DFT results

PW91 gives a (110)-oriented surface of orthorhombic MnCoNi₂B₂ [#42] (7.2 Å film) an E_vac − EF of 4.25 eV.